[rev-vdW-DF2] Al(C2H5)Cl(ads) → AlCl(ads) + C2H5(ads) on Al3Ti(110) with Al termination (remark: this method puts whole depositions too far uphill): reaction energy E_rxn, non-interacting separate adsorbates = 0.46 eV
[DFT-r2SCAN] 4H-silicon carbide in P63mc, #186, C(i)–H(i) center, 4H polytype, charge 0, Cs symmetry, local vibrational mode: the 7th highest of 7, in a phonon gap: proportion of the vibrational mode's kinetic energy localised on the hydrogen of the defect = 0.02, angle between the c axis and the displacement of the defect C atom = 19 deg
[LAK ΔSCF on r²SCAN geometries] amorphous-phase Ga2O3, Ga atom (with a share of the trapped electrons; neighbours O at 1.93, 1.93 and 1.94 Å; nearest metal Ga at 2.46 Å; 1.14 Å from the defect) at an O vacancy (charge 0; the missing O was bonded to 3 Ga; nearest metals Ga at 1.1 Å, Ga at 1.7 Å, Ga at 2.6 Å, Ga at 3.1 Å and Ga at 3.5 Å) (remark: not checked against measurements; a learned potential made the glass): Ga 2p chemical shift in binding energy, referenced to the average of all Ga sites in the defect-free film = 0.03 eV
[rev-vdW-DF2] the sublimation 1/2 Hf2(hmds)2(NMe2)4Cl2(s) → HfC10ClH30N3Si2(g), molecular crystal, space group C2/c, 2 formula units per primitive cell (remark: this method missed its lab check on differences between like compounds; this functional's sublimation energies depend on the pseudopotentials): ΔE_sub (static, no vibrations) = 121.3 kJ/mol, heat of sublimation at 298 K (approximated as static energy − 2RT) = 116.3 kJ/mol
[DFT-r2SCAN] Al in Fm-3m, cleavage through a sheet of interstitial H in the (111) plane, 29.04 H per nm² or 2 per primitive cell of the plane, neutral cell, cut between atomic planes 2.30 Å apart, with H on the relaxed surface after cleaving: q_Bader(H), lower of 2 distinct values = -0.01 e, q_Bader(H), higher of 2 distinct values = 0.00 e, shortest H-H interatomic distance = 0.742 Å
[PBEsol on HSE06 geometries] alpha-Al2O3 in R-3c, Cr on Al's site, charge 0, spin 3/2, about C3 symmetry, nucleus: Al with 6 O at 1.85 to 1.97 Å, 2.8 Å from the atom with the most spin, mean of 3 alike: e²qQ/h of ²⁷Al = 1.48 MHz, atomic spin population (Voronoi partitioning) = 0.003 electrons
[DFT-PBEsol] charge-compensated Mn-doped tetragonal Hf0.5Zr0.5O2 (P42/nmc) with Mn on 9.38% of cation sites and vacancies on 4.69% of O sites, zero external stress, random alloy modelled by one Zr15Hf14Mn3O61 SQS (remark: the same calculation in r2SCAN+rVV10 missed its lab check; the tetragonal cell is distorted, and is tetragonal only on average; linear only in small fields): orientationally averaged static dielectric constant, clamped cell = 36.0, smallest principal static relative permittivity, strain-clamped = 27.9, intermediate principal static dielectric constant (strain-clamped) = 31.2, largest principal static dielectric constant at fixed strain = 48.8
[a collision-limit estimate on ωB97M-V//PBE0-D3(BJ)] gas-phase reaction Sn(NH2)2(NMe2)2 → Sn(NH2)2(NMe2) + NMe2 (remark: not checked against measurements): log10 of an upper bound on the high-pressure rate constant in s⁻¹ at 200 °C = -6.5, log10 of an upper bound on the high-pressure rate constant in s⁻¹ at 300 °C = -1.8, log10 of an upper bound on the high-pressure rate constant in s⁻¹ at 400 °C = 1.5
[HSE06 on r²SCAN geometries] amorphous In-Ga-Zn oxide (In:Ga:Zn = 4:2:3), O atom (bonded to 1 In, 1 Ga and 2 Zn; 2.50 Å from the defect) at interstitial H (charge -1; as a hydroxyl; nearest metals In at 2.3 Å, Zn at 2.5 Å, In at 2.6 Å, Zn at 2.8 Å and In at 2.9 Å) (remark: such values missed their lab check; a learned potential made the glass; metals trap two of the electrons, and in HSE06 such forms are almost never as stable as charge +1; includes a lasting rearrangement of the glass): ¹⁷O quadrupole coupling C_Q (eQV_zz/h) = -3.04 MHz
[DFT-r2SCAN] low-density non-crystalline InGaZnO4 (mass density 4.75 g/cm³), Zn atom (bonded to 4 O; 3.09 Å from the defect) at interstitial H (charge -1; as H on metal; nearest metals In at 1.8 Å, Ga at 3.0 Å, Ga at 3.0 Å, In at 3.0 Å and Zn at 3.1 Å) (remark: such values missed their lab check; a learned potential made the glass; usually not the lowest form at this charge): nuclear quadrupole coupling constant C_Q of ⁶⁷Zn = 40.5 MHz, electric-field-gradient (EFG) asymmetry η = 0.56
[harmonic transition-state theory on rev-vdW-DF2] the reaction CH3NH* → CH3N* + H* on Si-terminated TaSi2(10-12) (remark: this method missed its lab check on barriers): log10 k_fwd (s⁻¹) at 200 °C = 3.0, log10 k_fwd (s⁻¹) at 300 °C = 4.8, log10 k_fwd (s⁻¹) at 400 °C = 6.1, log10 kb (s⁻¹ per site, unit coverages) at 300 °C = 1.8
[PBEsol on r²SCAN+rVV10 geometries] freestanding HfO2 membrane with (111) faces and 5 cation layers, derived from the cubic Fm-3m polymorph, H2O adsorbed on both faces, 4 per 44 Å² on each (remark: the same calculation in r2SCAN+rVV10 missed its lab check; the film left that phase as it relaxed, and what it became depends on the search; the bare film was held to its symmetry): adsorption energy per H2O relative to the bare film (negative if favorable) = -1.151 eV
[HSE06 on r²SCAN geometries] amorphous In-Zn mixed oxide with a molar In-to-Zn ratio of 5:1, In atom (bonded to 5 O; 2.66 Å from the defect) at interstitial H (charge -1; as a hydroxyl; nearest metals In at 2.4 Å, In at 2.7 Å, In at 2.7 Å, In at 2.7 Å and In at 2.8 Å) (remark: such values missed their lab check, which had only other elements; a learned potential made the glass; it may ionize in a larger cell; metals trap two of the electrons, and in HSE06 such forms are almost never as stable as charge +1; the sign means little, as η is near 1): quadrupole coupling constant C_Q of ¹¹⁵In = -85 MHz
[rev-vdW-DF2//r²SCAN+rVV10] clean ruthenium (0001) surface, reaction HfCpCl3 → Hf(C5H5)Cl2* + Cl* (HfCpCl3 = trichloro(cyclopentadienyl)hafnium) at a full inhibitor layer of acetylacetone (enol) (bound by Hacac → C5H7O2* + ½ H2; 2.5 per nm²), less one molecule per cell,, 1.57 nm² periodic slab model (remark: not checked against measurements; the inhibitors move aside, over an unknown barrier): ΔE, separated reactants → adsorbed products = -1.64 eV
[harmonic transition-state theory on optB88-vdW//rev-vdW-DF2] the reaction AlBr3* → AlBr2* + Br* on Mo(111) (remark: the same calculation in rev-vdW-DF2 missed its lab check on barriers): log10 k_fwd (s⁻¹) at 200 °C = 10.9, log10 k_fwd (s⁻¹) at 300 °C = 11.2, log10 k_fwd (s⁻¹) at 400 °C = 11.4, log10 kb (s⁻¹ per site, unit coverages) at 300 °C = 7.3, log₁₀ of the surface reaction probability per collision from the gas phase at 300 °C = 0.0
[DFT-r2SCAN] orthorhombic TiSi2 (titanium disilicide) in Fddd, #70, (101) slab, C54 crystal indexed with b < a < c, cleaved between atomic layers separated by 1.03 Å, 17.8 Å slab ending in Si at top and bottom, after relaxation in the 1×1 cell, Si atom 2.24 Å deeper than the outermost atom: outward displacement from the ideal bulk position = -0.02 Å, lateral atomic relaxation from the bulk-truncated position = 0.07 Å, Bader charge = -0.69 e, shortest Si-Si interatomic distance = 2.468 Å